| Compound | Symmetry | Functional | Result |
|---|---|---|---|
| Li6TeS2 | Immm | an optimally tuned hybrid (PBE-based, with a spin-orbit correction) | theoretical E_g,dir − E_g,fund (OT hybrid functional) 0.00 eV |
| Ga2S3 | Imm2 | an optimally tuned hybrid (PBE-based, with a spin-orbit correction) | theoretical E_g,dir − E_g,fund (OT hybrid functional) 0.13 eV |
| YCd2AsSe2 | P-3m1 | an optimally tuned hybrid (PBE-based, with a spin-orbit correction) | theoretical E_g,dir − E_g,fund (OT hybrid functional) 0.03 eV |
| In2SiO4F2 | Pnma | an optimally tuned hybrid (PBE-based, with a spin-orbit correction) | theoretical E_g,dir − E_g,fund (OT hybrid functional) 0.29 eV |
| Ba27O26(O2) | I4/mmm | an optimally tuned hybrid (PBE-based, with a spin-orbit correction) | theoretical E_g,dir − E_g,fund (OT hybrid functional) 0.08 eV |
| SrAu2O4 | I4_1/a | an optimally tuned hybrid (PBE-based, with a spin-orbit correction) | theoretical E_g,dir − E_g,fund (OT hybrid functional) 0.00 eV |
| B3 aluminum antimonide | - | an optimally tuned hybrid (PBE-based, with a spin-orbit correction) | theoretical E_g,dir − E_g,fund (OT hybrid functional) 0.54 eV |
| K3BiSe3 | P213 | an optimally tuned hybrid (PBE-based, with a spin-orbit correction) | theoretical E_g,dir − E_g,fund (OT hybrid functional) 0.00 eV |
| Bi2O3 | P-421c | an optimally tuned hybrid (PBE-based, with a spin-orbit correction) | theoretical E_g,dir − E_g,fund (OT hybrid functional) 0.00 eV |
| Be6BCl3F12 | R3m | an optimally tuned hybrid (PBE-based) | theoretical E_g,dir − E_g,fund (OT hybrid functional) 0.00 eV; tuned short-range Fock exchange fraction α 59.6 %; ⟨r²⟩ − ⟨r⟩² of the Wannier function used for tuning 4.51 Å² |
| calcite-type InBO3 | R-3c | an optimally tuned hybrid (PBE-based, with a spin-orbit correction) | theoretical E_g,dir − E_g,fund (OT hybrid functional) 0.49 eV |
| SrLaInS4 | Pnma | an optimally tuned hybrid (PBE-based, with a spin-orbit correction) | theoretical E_g,dir − E_g,fund (OT hybrid functional) 0.02 eV |